Simulation summary

With PBEsol on rescaled r²SCAN geometries, we obtain for one P atom captured by the Au monovacancy in cubic purple gold [Fm-3m] (remark: not checked against measurements; the lowest interstitial has a host atom off its site, which may take a high barrier to reach; in the undisturbed crystal it would dissolve less, bind to vacancies more strongly and perhaps move faster) a log₁₀ cv for 50% P trapping at 100 °C (cv in vacancies per host atom) of -44.9, a log₁₀ cv for 50% P trapping at 400 °C (cv in vacancies per host atom) of -24.7 and a log₁₀ cv for 50% P trapping at 800 °C (cv in vacancies per host atom) of -15.4.